r²SCAN gives Re₇B₃ (rhenium boride) [P6₃mc] (r2SCAN structure) an a-axis ρ₀λ figure of merit in the constant-mean-free-path approximation of 16.8 ×10⁻¹⁶ Ω m², a c-axis ρ₀λ figure of merit in the constant-mean-free-path approximation of 14.1 ×10⁻¹⁶ Ω m² and a ρ×λ figure of merit (constant mean free path, from the isotropic average of the conductivity tensor) of 15.8 ×10⁻¹⁶ Ω m².
LAK gives Na₂PdH₂ (sodium palladium hydride) [I4/mmm] (r2SCAN structure) an a-axis ρ₀λ figure of merit in the constant-mean-free-path approximation of 86.8 ×10⁻¹⁶ Ω m², a c-axis ρ₀λ figure of merit in the constant-mean-free-path approximation of 768 ×10⁻¹⁶ Ω m² and a ρ×λ figure of merit (constant mean free path, from the isotropic average of the conductivity tensor) of 123 ×10⁻¹⁶ Ω m².
r²SCAN with spin–orbit coupling gives ScRhGe (scandium rhodium germanide) [Pnma] (r2SCAN structure, axes b < a < c) an a-axis ρ₀λ figure of merit in the constant-mean-free-path approximation of 35.5 ×10⁻¹⁶ Ω m², a resistivity–mean free path product for transport along b, constant-λ approximation of 20.7 ×10⁻¹⁶ Ω m², a c-axis ρ₀λ figure of merit in the constant-mean-free-path approximation of 29.4 ×10⁻¹⁶ Ω m² and a ρ×λ figure of merit (constant mean free path, from the isotropic average of the conductivity tensor) of 27.2 ×10⁻¹⁶ Ω m².
r²SCAN predicts that Mg3Co2Ga7 [C2/c] (r2SCAN structure, axes a < c < b) has a ρ×λ figure of merit (constant mean free path, from the isotropic average of the conductivity tensor) of 20.7 ×10⁻¹⁶ Ω m².
LAK gives monoclinic tantalum(IV) telluride [C2/m] (r2SCAN structure, axes b < c < a) (remark: without dispersion, so weakly bound layers or chains may lie too far apart) a ρ×λ figure of merit (constant mean free path, from the isotropic average of the conductivity tensor) of 38.8 ×10⁻¹⁶ Ω m².
TASK predicts that Hf₂Si (dihafnium silicide) [I4/mcm] (remark: not checked against measurements) has an a-axis ρ₀λ figure of merit in the constant-mean-free-path approximation of 33.7 ×10⁻¹⁶ Ω m², a c-axis ρ₀λ figure of merit in the constant-mean-free-path approximation of 11.9 ×10⁻¹⁶ Ω m² and a ρλ averaged over directions at constant λ of 21.0 ×10⁻¹⁶ Ω m².
r²SCAN with spin–orbit coupling gives Sr2GeN2 [Cmce] (r2SCAN structure, axes a < b < c) (remark: its Fermi surface is small, so slight doping could change this greatly) an a-axis ρ₀λ figure of merit in the constant-mean-free-path approximation of 167 ×10⁻¹⁶ Ω m², a resistivity–mean free path product for transport along b, constant-λ approximation of 1570 ×10⁻¹⁶ Ω m², a c-axis ρ₀λ figure of merit in the constant-mean-free-path approximation of 405 ×10⁻¹⁶ Ω m² and a ρ×λ figure of merit (constant mean free path, from the isotropic average of the conductivity tensor) of 330 ×10⁻¹⁶ Ω m².
r²SCAN gives SrAuIn intermetallic [Pnma] (r2SCAN structure, axes b < a < c) an a-axis ρ₀λ figure of merit in the constant-mean-free-path approximation of 35.7 ×10⁻¹⁶ Ω m², a resistivity–mean free path product for transport along b, constant-λ approximation of 22.7 ×10⁻¹⁶ Ω m², a c-axis ρ₀λ figure of merit in the constant-mean-free-path approximation of 23.4 ×10⁻¹⁶ Ω m² and a ρ×λ figure of merit (constant mean free path, from the isotropic average of the conductivity tensor) of 26.2 ×10⁻¹⁶ Ω m².
GGA-PBEsol gives Hf5Sn4 [P63/mcm] (r2SCAN structure) an a-axis ρ₀λ figure of merit in the constant-mean-free-path approximation of 34.1 ×10⁻¹⁶ Ω m², a c-axis ρ₀λ figure of merit in the constant-mean-free-path approximation of 14.1 ×10⁻¹⁶ Ω m² and a ρ×λ figure of merit (constant mean free path, from the isotropic average of the conductivity tensor) of 23.2 ×10⁻¹⁶ Ω m².
GGA-PBEsol predicts that LuRuGe (lutetium ruthenium germanide) [Pnma] (r2SCAN structure, axes b < a < c) has an a-axis ρ₀λ figure of merit in the constant-mean-free-path approximation of 26.5 ×10⁻¹⁶ Ω m², a resistivity–mean free path product for transport along b, constant-λ approximation of 10.3 ×10⁻¹⁶ Ω m², a c-axis ρ₀λ figure of merit in the constant-mean-free-path approximation of 14.8 ×10⁻¹⁶ Ω m² and a ρ×λ figure of merit (constant mean free path, from the isotropic average of the conductivity tensor) of 14.8 ×10⁻¹⁶ Ω m².
HSE06 predicts that In₃Te₄ (indium telluride) [R-3m] (r2SCAN structure) (remark: without dispersion, so weakly bound layers or chains may lie too far apart) has an a-axis ρ₀λ figure of merit in the constant-mean-free-path approximation of 30.7 ×10⁻¹⁶ Ω m², a c-axis ρ₀λ figure of merit in the constant-mean-free-path approximation of 219 ×10⁻¹⁶ Ω m² and a ρ×λ figure of merit (constant mean free path, from the isotropic average of the conductivity tensor) of 43.1 ×10⁻¹⁶ Ω m².
HSE06 predicts that YMgPd intermetallic [P-62m] (r2SCAN structure) has an a-axis ρ₀λ figure of merit in the constant-mean-free-path approximation of 25.5 ×10⁻¹⁶ Ω m², a c-axis ρ₀λ figure of merit in the constant-mean-free-path approximation of 10.1 ×10⁻¹⁶ Ω m² and a ρ×λ figure of merit (constant mean free path, from the isotropic average of the conductivity tensor) of 17.0 ×10⁻¹⁶ Ω m².
LAK predicts that LaFe₄P₁₂ (lanthanum iron phosphide) [Im-3] (r2SCAN structure) has a resistivity–mean free path product, constant-λ approximation of 36.6 ×10⁻¹⁶ Ω m².
HSE06 gives Ca₆Ag₁₆N (calcium silver nitride) [Im-3m] (r2SCAN structure) a resistivity–mean free path product, constant-λ approximation of 25.4 ×10⁻¹⁶ Ω m².
GGA-PBEsol predicts that Ni2TaGa [Fm-3m] (r2SCAN structure) (remark: the lattice has imaginary phonons at 295 K in one or more functionals) has a resistivity–mean free path product, constant-λ approximation of 12.3 ×10⁻¹⁶ Ω m².
LAK gives Lu₂Pt intermetallic [Pnma] (r2SCAN structure, axes b < a < c) an a-axis ρ₀λ figure of merit in the constant-mean-free-path approximation of 42.1 ×10⁻¹⁶ Ω m², a resistivity–mean free path product for transport along b, constant-λ approximation of 16.1 ×10⁻¹⁶ Ω m², a c-axis ρ₀λ figure of merit in the constant-mean-free-path approximation of 22.3 ×10⁻¹⁶ Ω m² and a ρ×λ figure of merit (constant mean free path, from the isotropic average of the conductivity tensor) of 23.0 ×10⁻¹⁶ Ω m².
HSE06 gives D0a Ni₃Nb (r2SCAN structure, axes a < c < b) an a-axis ρ₀λ figure of merit in the constant-mean-free-path approximation of 12.6 ×10⁻¹⁶ Ω m², a resistivity–mean free path product for transport along b, constant-λ approximation of 10.1 ×10⁻¹⁶ Ω m², a c-axis ρ₀λ figure of merit in the constant-mean-free-path approximation of 25.7 ×10⁻¹⁶ Ω m² and a ρ×λ figure of merit (constant mean free path, from the isotropic average of the conductivity tensor) of 13.8 ×10⁻¹⁶ Ω m².
LAK predicts that YPtP (yttrium platinum phosphide) [P-6m2] (r2SCAN structure) has an a-axis ρ₀λ figure of merit in the constant-mean-free-path approximation of 19.7 ×10⁻¹⁶ Ω m², a c-axis ρ₀λ figure of merit in the constant-mean-free-path approximation of 16.8 ×10⁻¹⁶ Ω m² and a ρ×λ figure of merit (constant mean free path, from the isotropic average of the conductivity tensor) of 18.6 ×10⁻¹⁶ Ω m².
GGA-PBEsol predicts that Hf₂Pt₃ intermetallic [I4/mmm] (r2SCAN structure) (remark: the lattice has imaginary phonons at 295 K in one or more functionals) has an a-axis ρ₀λ figure of merit in the constant-mean-free-path approximation of 11.8 ×10⁻¹⁶ Ω m², a c-axis ρ₀λ figure of merit in the constant-mean-free-path approximation of 17.7 ×10⁻¹⁶ Ω m² and a ρ×λ figure of merit (constant mean free path, from the isotropic average of the conductivity tensor) of 13.2 ×10⁻¹⁶ Ω m².
r²SCAN predicts that Sc₄NCl₆ [Pbam] (r2SCAN structure, axes c < a < b) has an a-axis ρ₀λ figure of merit in the constant-mean-free-path approximation of 496 ×10⁻¹⁶ Ω m², a resistivity–mean free path product for transport along b, constant-λ approximation of 499 ×10⁻¹⁶ Ω m², a c-axis ρ₀λ figure of merit in the constant-mean-free-path approximation of 17.1 ×10⁻¹⁶ Ω m² and a ρ×λ figure of merit (constant mean free path, from the isotropic average of the conductivity tensor) of 47.9 ×10⁻¹⁶ Ω m².
HSE06 predicts that NbIr intermetallic [P4/mmm] (r2SCAN structure) (remark: the lattice has imaginary phonons at 295 K in one or more functionals) has an a-axis ρ₀λ figure of merit in the constant-mean-free-path approximation of 5.86 ×10⁻¹⁶ Ω m², a c-axis ρ₀λ figure of merit in the constant-mean-free-path approximation of 6.34 ×10⁻¹⁶ Ω m² and a ρ×λ figure of merit (constant mean free path, from the isotropic average of the conductivity tensor) of 6.01 ×10⁻¹⁶ Ω m².
r²SCAN predicts that La₇Ni₃ intermetallic [P6₃mc] (r2SCAN structure) has an a-axis ρ₀λ figure of merit in the constant-mean-free-path approximation of 36.7 ×10⁻¹⁶ Ω m², a c-axis ρ₀λ figure of merit in the constant-mean-free-path approximation of 24.2 ×10⁻¹⁶ Ω m² and a ρ×λ figure of merit (constant mean free path, from the isotropic average of the conductivity tensor) of 31.3 ×10⁻¹⁶ Ω m².
r²SCAN with spin–orbit coupling gives ZrNiAl-type RuHfP (r2SCAN structure) an a-axis ρ₀λ figure of merit in the constant-mean-free-path approximation of 34.3 ×10⁻¹⁶ Ω m², a c-axis ρ₀λ figure of merit in the constant-mean-free-path approximation of 8.11 ×10⁻¹⁶ Ω m² and a ρ×λ figure of merit (constant mean free path, from the isotropic average of the conductivity tensor) of 16.5 ×10⁻¹⁶ Ω m².
r²SCAN predicts that A15 OsMo₃ [Pm-3n] (r2SCAN structure) has a resistivity–mean free path product, constant-λ approximation of 8.15 ×10⁻¹⁶ Ω m².